Simulation summary

α-cristobalite SiO₂(101) with 4.9 Q³ silanols/nm², O atom (in C6H16O4V; bonded to C and V; accepting an H bond from O; one of 2 alike) of the adsorbed product of the step O-VO(OiPr)2* + H2O → O-V(OH)2(OiPr)2* (earlier: VO(OiPr)3 binds at O-H and loses OiPr as iPrOH), coverage 0.61 × 10¹⁴ cm⁻² | PBEsol ΔSCF on r2SCAN+rVV10 geometries (remark: not checked against measurements; the product may have lower forms) | core-level O 1s binding-energy shift (relative to O bonded to C and V in gaseous VO(OiPr)3): 0.51 eV
monoclinic HfO2 (P21/c), Lu on Hf's site next to Nb on Hf's site, charge 0, atom: O with 1 Nb at 1.89 Å, 1 Hf at 2.18 Å and 1 Lu at 2.21 Å, 1.9 Å from the defect | PBEsol ΔSCF on r2SCAN geometries (remark: such values missed their lab check) | O 1s core-level shift relative to the same site in the perfect crystal: 0.17 eV | ΔEB(O 1s) relative to the perfect-crystal O site average: -0.06 eV
amorphous La₂O₃ film on amorphous HfO₂, O atom (bonded to 3 La at 2.26 to 2.56 Å; 2.4 Å from the defect's centre; 5.3 Å into the amorphous La2O3 from the interface) at an O vacancy (charge +1; spin moment 1 μB; 3.5 Å into the amorphous La2O3 from the interface) in a stack | PBEsol ΔSCF on HSE06 geometries (remark: atoms' shifts narrowly missed their lab check; one small model of the interface; the mean of any spin-split line) | O 1s CLS vs. mean BE inside defect-free a-La₂O₃: -0.27 eV
tetragonal germanium dioxide, Ga_Ge–V_O complex, charge -1, atom: O with 2 Ge at 1.86 to 1.87 Å and 1 Ga at 1.91 Å, 1.9 Å from the defect | r2SCAN ΔSCF (remark: such values missed their lab check) | EB(O 1s) − EB(O 1s, perfect crystal): -0.59 eV | initial-state component of the oxygen 1s XPS chemical shift, referenced to the defect-free host: -0.56 eV | ΔEB(O 1s) due to final-state effects (vs. the pristine host): -0.03 eV
monoclinic ZrO2 (P21/c), Cl on O's site next to Hf on Zr's site, charge +1, on the O site with 3 Zr at 2.05 to 2.16 Å, atom: O with 1 Hf at 2.03 Å and 3 Zr at 2.16 to 2.29 Å, 2.0 Å from the defect | HSE06 ΔSCF on r2SCAN geometries (remark: such values missed their lab check) | O 1s core-level shift relative to the same site in the perfect crystal: 0.62 eV | ΔEB(O 1s) relative to the perfect-crystal O site average: 0.87 eV
amorphous Al₂O₃ film on amorphous SiO₂, O atom (bonded to 3 Al at 1.77 to 1.82 Å; 2.2 Å from the defect's centre; 2.8 Å into the amorphous Al2O3 from the interface) at an O vacancy (charge 0; 2.6 Å into the amorphous Al2O3 from the interface) in a stack | HSE06 ΔSCF (remark: atoms' shifts narrowly missed their lab check; one small model of the interface) | O 1s CLS vs. mean BE inside defect-free a-Al₂O₃: 0.60 eV
pristine W(110), O atom (bonded to H and O) of intact adsorbed H2O2, coverage 0.88 × 10¹⁴ cm⁻² | PBEsol ΔSCF on r2SCAN+rVV10 geometries (remark: not checked against measurements; at best metastable, as a reacted form is lower) | O 1s core-level shift relative to O bonded to H and O in gas-phase H₂O₂ (adsorbate-free surface's work function added): -4.95 eV
bare, unpassivated (110) In₀.₅Ga₀.₅As, O atom (bonded to 2 O) of intact adsorbed O3, coverage 0.69 × 10¹⁴ cm⁻² | r2SCAN ΔSCF on r2SCAN+rVV10 geometries (remark: not checked against measurements; the alloy is an ordered stand-in; at best metastable, as a reacted form is lower; less sure, as electrons probably drifted into a level that the hole pulls down) | core-level shift of O 1s with respect to the O bonded to 2 O in gaseous O₃: -9.22 eV | O 1s final-state (relaxation) shift relative to O bonded to 2 O in gas-phase O₃: -4.12 eV
orthorhombic Hf0.5Zr0.5O2(100) on amorphous SiO2, O atom (bonded to 1 H at 0.98 Å, 1 Si at 1.82 Å and 1 Hf at 2.20 Å; bonded to the added H; 0.6 Å into the amorphous SiO2 from the interface) at an O vacancy with added H (charge +3; 1.4 Å into the amorphous SiO2 from the interface) in a stack | r2SCAN ΔSCF on HSE06 geometries (remark: atoms' shifts narrowly missed their lab check; one small model of the interface; the alloy is an ordered stand-in; includes a wider rearrangement of the stack; atoms move off their sites; the passivant doesn't stay bonded at the defect) | ΔBE (O 1s, same atom, with defect minus without): 2.12 eV
amorphous SiO₂ film on amorphous InGaZnO₄, O atom (bonded to 2 Zn at 1.93 to 2.03 Å, 1 Ga at 1.95 Å and 1 In at 2.04 Å; 2.6 Å from the defect's centre; 3.4 Å into the amorphous InGaZnO4 from the interface) at an O vacancy with added Cl (charge +1; 3.3 Å into the amorphous InGaZnO4 from the interface) in a stack | HSE06 ΔSCF (remark: atoms' shifts narrowly missed their lab check; one small model of the interface; includes a wider rearrangement of the stack) | O 1s CLS vs. mean BE inside defect-free a-InGaZnO₄: 1.05 eV
amorphous gallium-zinc oxide (5:1 Ga:Zn), O atom (neighbours Ga at 1.83 Å (which has 4 O), Zn at 1.91 Å (3 O), Ga at 1.99 Å (5 O); 2.87 Å from the defect) at an O vacancy holding one H (charge +1; as H on metal; the missing O was bonded to 2 Ga and 1 Zn; nearest metals Ga at 2.0 Å, Ga at 2.0 Å, Zn at 2.6 Å, Ga at 3.1 Å and Ga at 3.3 Å) | LAK ΔSCF on r2SCAN geometries (remark: not checked against measurements; a learned potential made the glass; without the cell's charged background, about 0.2 eV higher per unit of positive charge) | O 1s core-level binding energy shift relative to the O average in the defect-free film: 0.22 eV
amorphous indium-zinc oxide (2:1 In:Zn), O atom (of a hydroxyl; neighbours Zn at 2.12 Å (which has 4 O), In at 2.13 Å (5 O), In at 2.25 Å (6 O); H at 1.023 Å; 1.02 Å from the defect) at interstitial H (charge +1; as a hydroxyl; nearest metals In at 2.6 Å, In at 2.7 Å, In at 2.7 Å, Zn at 2.8 Å and In at 2.9 Å) | HSE06 ΔSCF on r2SCAN geometries (remark: a learned potential made the glass; includes a lasting rearrangement of the glass; without the cell's charged background, about 0.2 eV higher per unit of positive charge) | O 1s core-level binding energy shift relative to the O average in the defect-free film: 1.40 eV
A-lanthanum oxide, Ge_La–N_O complex, charge +2, on the O site with 4 La at 2.37 to 2.45 Å, atom: O with 1 N at 1.52 Å and 5 La at 2.65 to 2.90 Å, 1.5 Å from the defect | HSE06 ΔSCF on r2SCAN geometries (remark: such values missed their lab check) | O 1s core-level shift relative to the same site in the perfect crystal: 2.53 eV | ΔEB(O 1s) relative to the perfect-crystal O site average: 2.26 eV
amorphous gallium-zinc oxide (2:1 Ga:Zn), O atom (neighbours Ga at 1.86 Å (which has 4 O), Ga at 2.03 Å (4 O), Zn at 2.03 Å (5 O), Zn at 2.07 Å (5 O); 3.77 Å from the defect) at an O vacancy with one H 3.6 Å away (charge -1; as H on metal; the missing O was bonded to 2 Ga and 1 Zn; the metals nearest to the vacant site are Ga at 1.5 Å, Ga at 1.6 Å, Zn at 2.1 Å, Ga at 3.2 Å and Ga at 3.2 Å) | HSE06 ΔSCF on r2SCAN geometries (remark: not checked against measurements; a learned potential made the glass; metals trap two of the electrons; includes a lasting rearrangement of the glass; without the cell's charged background, about 0.2 eV higher per unit of positive charge) | O 1s core-level binding energy shift relative to the O average in the defect-free film: -0.39 eV
amorphous HfO₂ film on amorphous In₃GaZn₂O₈, O atom (bonded to 1 H at 0.97 Å and 2 Hf at 2.18 to 2.25 Å; bonded to the added H; 1.1 Å into the amorphous HfO2 from the interface) at an O vacancy with added 2 H (charge +4; 0.3 Å into the amorphous In3GaZn2O8 from the interface) in a stack | HSE06 ΔSCF (remark: atoms' shifts narrowly missed their lab check; one small model of the interface; includes a wider rearrangement of the stack; the passivant doesn't stay bonded at the defect) | ΔBE (O 1s, same atom, with defect minus without): 2.78 eV
amorphous In-Ga-Zn oxide (In:Ga:Zn = 1:2:1), O atom (neighbours Ga at 1.88 Å (which has 4 O), In at 2.07 Å (4 O), Zn at 2.09 Å (4 O), Ga at 2.11 Å (5 O); 2.47 Å from the defect) at an O vacancy (charge +2; the missing O was bonded to 2 In, 1 Ga and 1 Zn; nearest metals Ga at 2.1 Å, In at 2.3 Å, Zn at 2.6 Å, In at 3.1 Å and Zn at 3.3 Å) | LAK ΔSCF on r2SCAN geometries (remark: not checked against measurements; a learned potential made the glass; without the cell's charged background, about 0.2 eV higher per unit of positive charge) | O 1s core-level binding energy shift relative to the O average in the defect-free film: 0.85 eV
amorphous HfO2 between TaN(001) electrodes with 4.8 more O per nm², O atom (bonded to 1 Al at 1.78 Å and 2 Hf at 2.03 to 2.15 Å; bonded to the added Al; 1.7 Å into the amorphous HfO2 from the electrode's outer plane) at Al on Ta's site (in the electrode's outer plane) in a stack | PBEsol ΔSCF on r2SCAN geometries (remark: atoms' shifts narrowly missed their lab check; one small model of the interface; the stack has a lower, rebuilt form; the shift's zero is unsure by a few tenths of an eV) | ΔBE(O 1s) vs. the defect-free a-HfO₂ average at 3–5.5 Å from the metal: 0.00 eV | O 1s binding-energy shift excluding final-state screening, referenced to the average 3 to 5.5 Å from the metal in amorphous HfO₂ without the defect: -0.12 eV | screening part of the O 1s XPS chemical shift, measured from the mean line position 3–5.5 Å away from the metal in amorphous HfO₂ with the defect absent: 0.12 eV
amorphous Al₂O₃ film on amorphous InGaZn₄O₇, O atom (bonded to 2 Zn at 1.97 to 2.09 Å and 1 In at 2.18 Å; 3.8 Å from the defect's centre; 6.9 Å into the amorphous InGaZn4O7 from the interface) at N on O's site with added H (charge 0; 6.8 Å into the amorphous InGaZn4O7 from the interface) in a stack | r2SCAN ΔSCF on HSE06 geometries (remark: atoms' shifts narrowly missed their lab check; one small model of the interface; includes a wider rearrangement of the stack) | O 1s CLS vs. mean BE inside defect-free a-InGaZn₄O₇: -0.68 eV
amorphous In-Ga-Zn oxide (In:Ga:Zn = 2:1:1), O atom (neighbours Ga at 1.88 Å (which has 3 O), In at 2.10 Å (5 O), In at 2.15 Å (5 O); 3.01 Å from the defect) at an O vacancy with one H 2.3 Å away (charge -1; as H on metal; the missing O was bonded to 1 In and 2 Ga; the metals nearest to the vacant site are Ga at 1.7 Å, In at 1.7 Å, Ga at 2.2 Å, Zn at 3.2 Å and In at 3.2 Å) | LAK ΔSCF on r2SCAN geometries (remark: not checked against measurements; a learned potential made the glass; it may ionize in a larger cell; metals trap two of the electrons, and in HSE06 such forms are almost never as stable as charge +1; without the cell's charged background, about 0.2 eV higher per unit of positive charge) | O 1s core-level binding energy shift relative to the O average in the defect-free film: -0.26 eV
amorphous Al₂O₃ film on a β-Ga₂O₃(2̄01) substrate, O atom (bonded to 3 Al at 1.78 to 1.93 Å; 2.3 Å from the defect's centre; 4.6 Å into the amorphous Al2O3 from the other interface) at an O vacancy (charge 0; 5.4 Å into the amorphous Al2O3 from the interface) in a stack | HSE06 ΔSCF (remark: atoms' shifts narrowly missed their lab check; one small model of the interface; the glass has partly ordered) | ΔBE (O 1s, same atom, with defect minus without): -0.53 eV
amorphous ZrO₂ film on amorphous Al₂O₃, O atom (bonded to 4 Zr at 2.06 to 2.38 Å; 3.3 Å from the defect's centre; 2.6 Å into the amorphous ZrO2 from the interface) at interstitial H (charge +1; 2.4 Å into the amorphous ZrO2 from the interface) in a stack | HSE06 ΔSCF (remark: atoms' shifts narrowly missed their lab check; one small model of the interface) | ΔBE (O 1s, same atom, with defect minus without): 0.37 eV
SiO₂ film on the Si(001) substrate, O atom (bonded to 2 Si at 1.61 to 1.62 Å with an angle of 138°; 3.8 Å from the defect's centre; 0.3 Å into the Si from the interface) at C on Si's site with added H (charge 0; spin moment 1 μB; 3.7 Å into the Si from the interface) in a stack | HSE06 ΔSCF (remark: atoms' shifts narrowly missed their lab check; one small model of the interface; the mean of any spin-split line) | ΔBE (O 1s, same atom, with defect minus without): -0.02 eV
(001)-oriented monoclinic HfO₂ on amorphous SiO₂, O atom (bonded to 1 H at 0.96 Å and 2 Hf at 2.12 to 2.16 Å; bonded to the added H; 0.2 Å into the monoclinic HfO2 from the interface) at an O vacancy with added 2 H (charge +4; 0.1 Å into the amorphous SiO2 from the interface) in a stack | r2SCAN ΔSCF on HSE06 geometries (remark: atoms' shifts narrowly missed their lab check; one small model of the interface; the passivant doesn't stay bonded at the defect) | ΔBE (O 1s, same atom, with defect minus without): 3.98 eV
bare θ-TaN(0001), ending in Ta, O atom (in C2H5O; bonded to C, and to 3 Ta of the surface) of reacted EtOH (split into C2H5O (on Ta) and H (on Ta)), coverage 1.12 × 10¹⁴ cm⁻² | PBEsol ΔSCF on r2SCAN+rVV10 geometries (remark: not checked against measurements; the surface is metastable, as it has a lower form; other products may be lower) | core-level O 1s binding-energy shift (relative to O bonded to H and C in gaseous EtOH, after adding the adsorbate-free surface's work function): -0.94 eV
amorphous gallium-zinc oxide (1:5 Ga:Zn), O atom (neighbours Zn at 1.91 Å (which has 4 O), Zn at 1.99 Å (4 O), Zn at 2.02 Å (5 O), Zn at 2.03 Å (4 O); 3.3 Å from the defect) at an O vacancy (charge 0; the missing O was bonded to 2 Ga and 1 Zn; nearest metals Ga at 1.3 Å, Ga at 1.5 Å, Zn at 2.6 Å, Zn at 3.1 Å and Zn at 3.1 Å) | LAK ΔSCF on r2SCAN geometries (remark: not checked against measurements; a learned potential made the glass) | O 1s core-level binding energy shift relative to the O average in the defect-free film: -0.25 eV
β-gallium oxide, Zr_Ga–Oᵢ complex, charge -1, on the Ga site with 6 O at 1.94 to 2.07 Å, atom: O with 2 Ga at 1.91 to 1.92 Å, 1 Zr at 2.04 Å and 4 O at 2.29 to 2.46 Å, part of the defect | HSE06 ΔSCF on r2SCAN geometries (remark: such values missed their lab check) | ΔEB(O 1s) relative to the perfect-crystal O site average: -2.24 eV
amorphous In-Ga oxide (In:Ga = 1:2), O atom (neighbours In at 2.08 Å (which has 5 O), In at 2.09 Å (5 O), In at 2.15 Å (5 O)), defect-free, quenched sample 3 | LAK ΔSCF on r2SCAN geometries (remark: not checked against measurements; a learned potential made the glass) | O 1s core-level binding energy shift relative to the O average in the defect-free film: -0.67 eV
Si(001)/SiO₂/HfO₂ stack, O atom (bonded to 2 Si at 1.66 to 1.67 Å with an angle of 130°; bonded to the added Si; 0.4 Å into the amorphous HfO2 from the SiO2/HfO2 interface nearest the channel's lower face) at Si on Hf's site (charge 0; 1.9 Å into the amorphous HfO2 from the SiO2/HfO2 interface nearest the channel's lower face) in a stack | HSE06 ΔSCF (remark: atoms' shifts narrowly missed their lab check; one small model of the interface; includes a wider rearrangement of the stack) | ΔBE (O 1s, same atom, with defect minus without): 1.43 eV
amorphous gallium-zinc oxide (1:1 Ga:Zn), O atom (neighbours Ga at 1.85 Å (which has 4 O), Ga at 1.96 Å (5 O), Zn at 2.01 Å (4 O), Ga at 2.18 Å (5 O)), melt-quench model no. 5, without defects | r2SCAN ΔSCF (remark: not checked against measurements; a learned potential made the glass) | O 1s core-level binding energy shift relative to the O average in the defect-free film: 0.24 eV
NH₂/H-terminated AlN(101̄0) (one NH₂ on each top-layer Al, one H on each top-layer N), O atom (in C5H7O2, which has no bond to the surface; bonded to C; accepting 3 H bonds from N; one of 2 alike) of reacted acetylacetone (enol) (split into C5H7O2 (with no bond to the surface) and H (on N)), coverage 1.08 × 10¹⁴ cm⁻² | PBEsol ΔSCF on r2SCAN+rVV10 geometries (remark: not checked against measurements; other products may be lower) | ΔBE(O 1s) relative to gas-phase acacH (O bonded to C): -2.35 eV
amorphous HfO₂ film on amorphous InGaZn₄O₇, O atom (bonded to 3 Zn at 1.97 to 2.08 Å and 1 Hf at 2.12 Å; 2.9 Å from the defect's centre; 0.7 Å into the amorphous InGaZn4O7 from the interface) at an O vacancy (charge +2; 2.7 Å into the amorphous InGaZn4O7 from the interface) in a stack | HSE06 ΔSCF (remark: atoms' shifts narrowly missed their lab check; one small model of the interface; includes a wider rearrangement of the stack) | O 1s CLS vs. mean BE inside defect-free a-InGaZn₄O₇: 0.23 eV
gaseous trifluoroacetic acid (CF3COOH), O atom (bonded to C), gas phase, single molecule | CCSD(T) with a fixed core hole on r2SCAN+rVV10 geometries | XPS chemical shift of O 1s vs. O bonded to 2 H in H₂O(g): -0.29 eV